Computed values

We ran HSE on Co2Sn2Si (P-3m1, trigonal) and found that its enthalpy of formation is 0.17 eV atom⁻¹.
We ran LDA on InGa2TeSSe (Cm, monoclinic) (remark: doubtful: it includes the strain energy of another functional's geometry) and found that its enthalpy of formation is -0.45 eV atom⁻¹.
When ordered Mg0.4Cd0.4Hg0.2Se (Imm2, orthorhombic) is calculated with r²SCAN, the enthalpy of formation is -0.94 eV atom⁻¹.
When LaCuSi3 (I4mm, tetragonal) is calculated with r2SCAN+rVV10 (remark: doubtful: it includes the strain energy of another functional's geometry), the enthalpy of formation is -0.44 eV atom⁻¹.
We ran AM05 on BaLuIn2 (P4/mmm) (remark: doubtful: it includes the strain energy of another functional's geometry) and found that its enthalpy of formation is -0.41 eV atom⁻¹.
When YScPdCu (Amm2, orthorhombic) is calculated with GGA-PBEsol, the enthalpy of formation is -0.54 eV atom⁻¹.
We ran LDA on NbTaW2Mo4 (P4/mmm) (remark: doubtful: it includes the strain energy of another functional's geometry) and found that its enthalpy of formation is -0.11 eV atom⁻¹.
We ran HSE on Zr4GaSiC2 (P-6m2, hexagonal) and found that its enthalpy of formation is -0.88 eV atom⁻¹.
When Pb4MgS3Se2 (I4mm, tetragonal) is calculated with PET-MAD-S 1.6 (machine-learned potential), the enthalpy of formation is -0.83 eV atom⁻¹.
When Pb2TeI2 (R-3m, rhombohedral) is calculated with optB88-vdW, the enthalpy of formation is -0.83 eV atom⁻¹.
We ran OFR2 on BaAlCuAs2 (I-4m2, tetragonal) and found that its enthalpy of formation is -0.76 eV atom⁻¹.
We ran LAK on ordered Pb2MgS1.5Se1.5 (C2/m, monoclinic) (remark: doubtful: it includes the strain energy of another functional's geometry) and found that its enthalpy of formation is -0.92 eV atom⁻¹.
We ran PET-MAD-S 1.6 (machine-learned potential) on Pb5SnS6 (P-3m1, trigonal) and found that its enthalpy of formation is -0.66 eV atom⁻¹.
When ZnInAlSe4 (I-4, tetragonal) is calculated with r²SCAN, the enthalpy of formation is -0.88 eV atom⁻¹.
We ran PET-OMAD-S (machine-learned potential) on Sc2Y3AlN6 (Cmmm, orthorhombic) and found that its enthalpy of formation is -1.70 eV atom⁻¹.
When Sc3Pt2Mg (P4/mmm, tetragonal) is calculated with MS1, the enthalpy of formation is -0.91 eV atom⁻¹.
We ran LAK on ordered Mg0.5Zn0.5InF3 (Fm-3m, cubic) (remark: doubtful: it includes the strain energy of another functional's geometry) and found that its enthalpy of formation is -2.79 eV atom⁻¹.
When Ca4MgSe5 (R-3m, rhombohedral) is calculated with SevenNet-l3i5 (machine-learned potential), the enthalpy of formation is -1.85 eV atom⁻¹.
When Li2TlPBr6 (R-3) is calculated with AM05, the enthalpy of formation is -0.93 eV atom⁻¹.
We ran rVV10 on AlSiSe (R-3m, rhombohedral) and found that its enthalpy of formation is -0.50 eV atom⁻¹.
We ran GAM on BiYF6 (Fm-3m, cubic) (remark: doubtful: it includes the strain energy of another functional's geometry) and found that its enthalpy of formation is -3.33 eV atom⁻¹.
We ran r2SCAN+D3(BJ) on Rb2CaBr2I2 (I4/mmm, tetragonal) and found that its enthalpy of formation is -2.19 eV atom⁻¹.
When CsRbO2 (Imm2) is calculated with MS-PBEl, the enthalpy of formation is -0.99 eV atom⁻¹.
When Ag3CuCl4 (I-42m, tetragonal) is calculated with HSE, the enthalpy of formation is -0.62 eV atom⁻¹.
We ran GGA-PBEsol on ordered Mg0.5Zn0.5Se (I-42d, tetragonal) and found that its enthalpy of formation is -0.93 eV atom⁻¹.
When ordered In0.2Ga0.8P0.2As0.8 (R3m, rhombohedral) is calculated with r²SCAN, the enthalpy of formation is -0.42 eV atom⁻¹.
We ran r²SCAN on Y4Ru3Pd (P4/mmm) and found that its enthalpy of formation is -0.50 eV atom⁻¹.
When PbAg2SiSTe3 (Cm, monoclinic) is calculated with r²SCAN, the enthalpy of formation is -0.25 eV atom⁻¹.
When Pb2GeSe2Te (P3m1, trigonal) is calculated with GGA-PBEsol, the enthalpy of formation is -0.37 eV atom⁻¹.
We ran r2SCAN+SOC on ordered Sr0.5Ba0.5CuAs (P-3m1, trigonal) and found that its enthalpy of formation is -0.93 eV atom⁻¹.
We ran PET-OMat-S (machine-learned potential) on V2RhC (R-3m, rhombohedral) and found that its enthalpy of formation is -0.50 eV atom⁻¹.
When Hf3Ni6Zn2Ga (Immm) is calculated with r²SCAN, the enthalpy of formation is -0.46 eV atom⁻¹.